DFT results

Formula; Symmetry; System; Method; Remark; Result
Hf-site Ga near the a-HfO2/a-InGaZn4O7 interface; -; within a-HfO2, 6.1 Å beyond interface 1, first shell of 7 O; HSE06; one site in one model; "M_tot (spin) for charge state +1 0.00 μ_B; d_min of the Ga atom (bond to O, q = +1) 1.868 Å; q_IAO(Ga), charge state +1 1.05 e"
decomposition of adsorbed Ru(acac)3 to adsorbed Ru(acac)2 and adsorbed acetylacetonate on the ruthenium (0001) surface precovered with 7.5 hydrogen atoms per square nanometer; -; 1.59 nm² cell, acac: acetylacetonate; harmonic transition-state theory on RPBE//rev-vdW-DF2; "DFT didn't follow the whole path; may be too fast, as any rise to the separated fragments isn't counted; the reactant is unbound in this method, so this means little"; "log10(kf/s⁻¹) at 200 °C 10.2; log10(kf/s⁻¹) at 300 °C 10.6; log10(kf/s⁻¹) at 400 °C 11.0"
In-Ga-Zn oxide (amorphous, 2:1:1 metal atomic ratio); -; "O atom (bonded to 3 In and 1 Zn; to 2 In and 1 Zn without the defect; 2.78 Å from the defect) at interstitial H (charge -1; as H on metal; nearest metals Zn at 1.7 Å, In at 1.9 Å, In at 2.6 Å, Zn at 2.7 Å and In at 3.0 Å)"; r2SCAN; "such values missed their lab check; a learned potential made the glass; usually not the lowest form at this charge"; "C_Q(¹⁷O) 3.52 MHz; η (EFG) 0.24"
TiI4(ads) → TiI3(ads) + I(ads) on TiSi2(111) (C54 phase, Si termination, Ti precoverage 17.6 nm⁻²); -; slab cell with a surface area of 1.36 nm²; RPBE//rev-vdW-DF2; "an adsorbed state may be short-lived; it may split as it lands"; reaction barrier measured from the adsorbed reactant 0.02 eV
loss of one H atom from adsorbed BHOH to the Mo(321) surface, leaving BOH* and H*; -; -; rev-vdW-DF2; -; "B–H distance in the transition state, breaking bond 1.75 Å; transition-state imaginary-mode wavenumber with immobile slab atoms, sign dropped 567 cm⁻¹; q_Bader(ads) at the TS -0.85 e; zero-point energy correction to the forward activation energy -0.09 eV"
D022 vanadium trialuminide; No. 139; r2SCAN-optimized geometry; PBEsol; -; "Sharvin conductance per unit area through the (001) plane 0.122 ×10¹⁵ S/m²; Sharvin conductance per unit area through the (100) plane 0.0962 ×10¹⁵ S/m²; Sharvin conductance per unit area through the (110) plane 0.0928 ×10¹⁵ S/m²; Sharvin conductance per unit area through the (101) plane 0.105 ×10¹⁵ S/m²; Sharvin conductance per unit area through the (111) plane 0.0992 ×10¹⁵ S/m²"
a-Si3N4 slab terminated by NH2 (4.3 nm⁻²) and NH (4.3 nm⁻²); -; "reaction N-H* + Ru(tmm)(CO)3 → N-Ru(CO)3(tmm·H)* (Ru(tmm)(CO)3 = tricarbonyl(trimethylenemethane)ruthenium) at a full inhibitor layer of hexafluoroacetylacetone (enol) (bound by Hhfac + NH2* → C5HO2F6* + NH3; 1.7 per nm²), less one molecule per cell,, surface cell area 1.16 nm², p = 10 Pa"; transition-state theory on optB88-vdW//r2SCAN+rVV10; "not checked against measurements; its edge-sharing tetrahedra may be unusually reactive; one patch of a glass that a learned potential made; the slab has a lower form; with estimated vibrations"; "activation energy of the reaction from the adsorbed state, from the local Arrhenius slope at 250 °C 1.01 eV; log10 of the forward rate constant from the adsorbed state (s⁻¹) at 250 °C 3.2; log10 of the rate constant of the reverse reaction in s⁻¹ at 250 °C 5.7; log10(r_fwd / s⁻¹) per site at 250 °C, reverse reaction neglected -2.2"
the reaction SiCl4* → SiCl3* + Cl* on Si-terminated TiSi(210) (axes b < c < a); -; -; rev-vdW-DF2; -; "Cl–Si distance in the transition state, breaking bond 2.11 Å; transition-state imaginary-mode wavenumber with immobile slab atoms, sign dropped 90 cm⁻¹; q_Bader(ads) at the TS -0.20 e; zero-point energy correction to the forward activation energy -0.02 eV"